Simulation summary

Within hybrid DFT (HSE06), Mg2PbZnTe4 (Pm) (+1% uniaxial strain along [100]) is found to have an onset of strong absorption (10 per μm) of 2.497 eV, a reflectance at 589 nm of 27.85 %, a refractive index at 589 nm of 3.235, an extinction coefficient at 589 nm of 0.025, a refractive index at 193 nm of 1.685 and an extinction coefficient at 193 nm of 2.151.